Calculated properties

## InGaPAs (P3m1), neutral In vacancy (next to 4 As), 36-atom cell
DFT-PBE results
average nearest-neighbor outward relaxation at the defect site: -0.410 Å
max. displacement of host atoms: 0.466 Å

## orthorhombic TaAl (Cmmm), (010)-oriented surface, 6.3 Å film
DFT-PBE results
work function φ: 4.1 eV

## trigonal CdHgZnSe<sub>3</sub> (P3m1), (11-20)-oriented surface, 4.2 Å film
PW91 results
computed VBM–CBM gap: 1.7 eV

## 2H-tungsten ditelluride, 2D form, 2 layers
vdW-DF-cx results
computed lowest direct band-gap energy E<sub>dir</sub>: 0.975 eV

## tetragonal TiVC<sub>2</sub> (P4/mmm), neutral v<sub>Ti</sub>, 32-atom cell, from the pure elements
MACE-MPA-0 (machine-learned potential) results
defect formation energy: 6.9 eV

## rhombohedral ZrSn<sub>3</sub>S<sub>8</sub> (R-3m), Se<sub>S</sub> (next to 3 Sn), 1 in 16
DFT-r2SCAN results
unit-cell edge length a: 7.423 Å
c: 18.13 Å
⟨d⟩ from the doped site to its 3 NNs: 2.679 Å
relative change in volume per atom: 0.949 %

## tetragonal LiAgF<sub>2</sub> (I-42d), (110)-oriented surface, 5.5 Å film
HSE06@PBE results
conduction band minimum below the vacuum level: 3.7 eV

## orthorhombic Nb<sub>2</sub>WVO<sub>8</sub> (Cmm2), (010)-oriented surface, 3.4 Å film
DFT-PBEsol results
remark: not the ground state
specific surface energy: 1.1 J/m^2

## tetragonal LiSbO<sub>2</sub> (P4mm), 2D form, 4 layers
r2SCAN+rVV10 results
remark: doubtful
E<sub>vac</sub> − E<sub>VBM</sub>: 4.9 eV

## MnP-type PtGe (Pnma), (001) surface, 9.3 Å film
DFT-PBE results
work function φ: 4.6 eV

## cubic Ti<sub>3</sub>Ag (Pm-3m), (111)-oriented surface, 4.7 Å film
DFT-PBEsol results
⟨d<sub>NN</sub>⟩: 2.729 Å
extent of the slab's atomic coordinates along the surface normal: 2.357 Å
minimum interatomic distance: 2.700 Å

## PdNi2 (P-3m1), (10-10) surface, 4.6 Å film
DFT-PBE results
remark: doubtful
net magnetization: 0.6 μB per atom

## orthorhombic Cd<sub>2</sub>HgSSe<sub>2</sub> (Imm2), (100)-oriented surface, 4.3 Å film
DFT-PBEsol results
specific surface energy: 0.3 J/m^2

## TaW (Cmmm), (010) surface, 9.2 Å film
DFT-PBE results
⟨d<sub>NN</sub>⟩: 2.746 Å
extent of the slab's atomic coordinates along the surface normal: 6.962 Å
minimum interatomic distance: 2.693 Å

## BaSrF4 (R-3m)
DFT-PBE results
formation energy from the elements: -3.9 eV atom⁻¹

## orthorhombic Hf<sub>2</sub>CSi (Pmn2<sub>1</sub>), (100)-oriented surface, 8.0 Å film
DFT-PBE results
computed VBM–CBM gap: 0.0 eV

## L12-ordered NiPd<sub>3</sub>
MEAM (force field) results
K<sub>0</sub>: 191 GPa

## trigonal SrBi<sub>2</sub>O<sub>6</sub> (P-31m), (11-20)-oriented surface, 8.4 Å film
DFT-r2SCAN results
conduction band minimum below the vacuum level: 6.0 eV

## rhombohedral Pb<sub>3</sub>CdS<sub>4</sub> (R-3m), (11-20)-oriented surface, 6.1 Å film
DFT-PBEsol results
specific surface energy: 0.5 J/m^2

## triclinic Sn<sub>6</sub>Ge<sub>3</sub>Si<sub>5</sub> (P1), Bi<sub>Sn</sub> (site 5 of 6), 1 in 12
DFT-r2SCAN results
unit-cell edge length a: 4.250 Å
b-axis lattice constant: 9.490 Å
c: 10.24 Å
⟨d⟩ from the doped site to its 4 NNs: 2.881 Å
relative change in volume per atom: 0.986 %

## GaAlO3, sheet
r2SCAN+rVV10 results
remark: doubtful
conduction band minimum below the vacuum level: 6.9 eV

## tetragonal TiSnS<sub>4</sub> (I-4), neutral V<sub>Sn</sub>, 30-atom cell, from the pure elements
DFT-r2SCAN results
defect formation energy: 3.1 eV

## ordered FeSe<sub>0.75</sub>S<sub>0.25</sub>, 2D form
DFT-PBE results
remark: doubtful: the cell and its end members may not have kept one structure
mixing enthalpy ΔH<sub>mix</sub> with respect to FeS and FeSe in the same 2D structure: -3.855 meV/atom

## orthorhombic bismuth selenochloride (BiSeCl) (Pnma), (001)-oriented surface, 11.2 Å film
HSE06@PBE results
computed lowest direct band-gap energy E<sub>dir</sub>: 2.467 eV

## orthorhombic Ti<sub>2</sub>VCN<sub>2</sub> (Immm), (010)-oriented surface, 4.2 Å film
DFT-PBEsol results
specific surface energy: 1.7 J/m^2

## In2Al3As5 (Cm)
PBE0@PBE results
computed largest gap near E<sub>F</sub>: 1.934 eV
computed gap between the highest occupied and lowest unoccupied levels: 1.934 eV

## trigonal Hg<sub>3</sub>Zn<sub>3</sub>Se<sub>5</sub>Te (P3m1), neutral Se<sub>Hg</sub> (next to 4 Se), 36-atom cell, from the pure elements
PET-OMat-S+D3(BJ) (machine-learned potential) results
defect formation energy: 1.1 eV

## trigonal LiNiO<sub>6</sub>I (P312), (11-20)-oriented surface, 7.5 Å film
DFT-PBE results
⟨d<sub>NN</sub>⟩: 1.866 Å
extent of the slab's atomic coordinates along the surface normal: 7.827 Å
minimum interatomic distance: 1.712 Å

## orthorhombic TiGeSi (Fdd2), (100)-oriented surface, 4.9 Å film
DFT-PBE results
work function φ: 4.7 eV

## ZrSiN<sub>2</sub>F<sub>2</sub>, (010)-oriented slab, about 7 Å thick (on the ordered crystal's own axes), with Cl for the outermost F
HSE06@PBE results
conduction band minimum below the vacuum level: 2.5 eV

## tetragonal ordered Hf<sub>0.5</sub>Zr<sub>0.25</sub>Ti<sub>0.25</sub>O<sub>2</sub> (P-42m)
MACE-MPA-0 (machine-learned potential) results
remark: doubtful: the cell and its end members may not have kept one structure
enthalpy of mixing ΔH<sub>mix</sub> from the Pban end members HfZrO<sub>4</sub> and HfTiO<sub>4</sub>: -11.14 meV/atom

## orthorhombic CsRbPt<sub>3</sub>S<sub>4</sub> (Fmm2)
RPBE results
remark: doubtful: it relaxed to a cell whose proportions differ from the given one's by over 8%
directionally averaged hole effective mass (harmonic mean): 2.609 m0
enthalpy of mixing ΔH<sub>mix</sub> from the Fmmm end members Cs<sub>2</sub>Pt<sub>3</sub>S<sub>4</sub> and Rb<sub>2</sub>Pt<sub>3</sub>S<sub>4</sub>: 0.048 meV/atom